First-principles data

* Ru2 V1 Zn1 (P4/mmm), -1.5% uniaxial deformation along [110], cell otherwise fixed: HSE03 (remark: without LO-TO splitting) highest zone-center phonon frequency 302 cm-1